Simulation summary

- fluorinated (-111)-oriented surface of monoclinic-phase HfO2 with fluorine at 18.3 atoms per square nanometre, one impact of a neutral 25 eV Cl atom, vertical incidence, aimed 0.1 Å from the highest Hf, line passing 0.54 Å from an F at z = +1.8 Å and 0.10 Å from an Hf at z = 0 (z up from the top), slab 0 K: r²SCAN molecular dynamics (remark: one trajectory, not a mean) kinetic energy of the atoms that stay (at the run's end, after 233 fs) 5.74 eV, gain in potential energy (at the run's end, after 233 fs) 10.75 eV, energy carried off by the damping that stands for the surrounding solid (at the run's end, after 233 fs) 3.38 eV
- Si(100)-(2×1), with one F on each dimer atom, one impact of a neutral 50 eV Ar atom, incident at 75° from the normal, on a line that passes 1.24 Å from F 1.5 Å above the top and 0.74 Å from F 1.5 Å above the top, slab at 0 K: r²SCAN molecular dynamics (remark: one trajectory, not a mean) kinetic energy of the atoms that stay (at the run's end, after 547 fs) 1.86 eV, gain in potential energy (at the run's end, after 547 fs) 3.68 eV, energy carried off by the damping that stands for the surrounding solid (at the run's end, after 547 fs) 2.29 eV
- amorphous SiO2 with 1.4 free OH per nm², one impact of a neutral 50 eV Ar atom, incident at 55° from the normal, on a line that passes 1.36 Å from O 3.6 Å below the top and 1.60 Å from O 4.2 Å below the top, slab at 0 K: r²SCAN molecular dynamics (remark: the total energy wasn't well conserved; one trajectory, not a mean; a learned potential made the glass) kinetic energy of the atoms that stay (at the run's end, after 535 fs) 7.78 eV, gain in potential energy (at the run's end, after 535 fs) 11.05 eV, energy carried off by the damping that stands for the surrounding solid (at the run's end, after 535 fs) 32.35 eV
- clean (110)-oriented tungsten surface, one impact of a neutral 50 eV Ar atom, incident at 30° from the normal, on a line that passes 0.55 Å from W at the top and 0.63 Å from W 2.1 Å below the top, slab at 0 K: r²SCAN molecular dynamics (remark: one trajectory, not a mean) kinetic energy of the atoms that stay (at the run's end, after 369 fs) 4.66 eV, gain in potential energy (at the run's end, after 369 fs) 8.32 eV, energy carried off by the damping that stands for the surrounding solid (at the run's end, after 369 fs) 7.32 eV